Simulation summary

a freestanding (100)-oriented HfO₂ thin film 6 cation layers thick, cut from the ferroelectric orthorhombic Pca2_1 phase (polarization along c, 1×2 supercell of 51 Å², unpassivated, 1 Nb on Hf sites and 1 N on O sites, dopants in the first subsurface cation layer) was studied in r2SCAN on r2SCAN+rVV10 geometries (remark: the same calculation in r2SCAN+rVV10 missed its lab check; the doped film is only metastable; the doped film is only metastable with the dopants in the middle), where its segregation energy from the film's middle (negative if favorable) equals -0.180 eV per Nb.